formula  symmetry  case  method  remark  result
cubic gallium phosphide  F-43m, no. 216  P recoil, E_PKA = 39.1 eV, one run, T = 0 K, 144 atoms, CN = 4 (Ga), initial velocity along [0.32 -0.48 1], 26° off the PKA→bonded neighbor vector, impact parameter b = 1.0 Å to Ga 2.1 Å ahead  r2SCAN molecular dynamics  may be off, as a trajectory didn't conserve energy well  PKA kinetic energy at t = 433.76 fs 0.09 eV; PKA kinetic energy at t = 653.52 fs 0.35 eV; PKA kinetic energy at t = 976.95 fs 0.05 eV; PKA kinetic energy at t = 1467.4 fs 0.04 eV
AlF3  -  recoiling F atom, α-AlF3 structure, bonded to 2 Al, 176-atom cell at 0 K, kicked about 3° off [10-10], 49° from pointing at a bonded neighbour, on a line that passes 0.3 Å from the F atom 5.0 Å ahead, one trajectory after a recoil of 29.7 eV  r2SCAN molecular dynamics  -  PKA kinetic energy at t = 3.24 fs 27.74 eV; PKA kinetic energy at t = 4.55 fs 25.70 eV; PKA kinetic energy at t = 6.56 fs 21.18 eV; PKA kinetic energy at t = 9.47 fs 12.40 eV; PKA kinetic energy at t = 14.13 fs 7.01 eV; PKA kinetic energy at t = 20.36 fs 5.28 eV
molybdenum disulfide  -  S recoil, 2H stacking, 3 Mo nearest neighbours, 0 K, 150-atom cell with r2SCAN+rVV10 lattice parameters, initial velocity roughly 3° from [0001], at 47° to a bond, line of flight passing 0.2 Å from the S atom 3.1 Å ahead, individual trajectory for a 32.6 eV recoil  r2SCAN molecular dynamics  -  PKA kinetic energy at t = 38.99 fs 1.38 eV; PKA kinetic energy at t = 60.19 fs 0.55 eV; PKA kinetic energy at t = 87.48 fs 0.05 eV; PKA kinetic energy at t = 133.55 fs 0.60 eV; PKA kinetic energy at t = 198.4 fs 0.18 eV; PKA kinetic energy at t = 295.28 fs 0.09 eV
IGZO  -  O recoil, Ga/Zn-ordered layered cell with b shortest and c longest, coordinated by 2 Ga and 2 Zn, 182-atom cell, 0 K, kick direction [0.08 1 0.03], 40° off the closest bond direction, missing the O atom 3.2 Å downrange by 0.6 Å, one MD trajectory at 17.2 eV recoil energy  r2SCAN molecular dynamics  may be off, as a trajectory didn't conserve energy well  PKA kinetic energy at t = 3.12 fs 15.80 eV; PKA kinetic energy at t = 3.91 fs 15.02 eV; PKA kinetic energy at t = 5.5 fs 13.07 eV; PKA kinetic energy at t = 8.91 fs 10.79 eV; PKA kinetic energy at t = 12.76 fs 10.50 eV; PKA kinetic energy at t = 18.79 fs 6.33 eV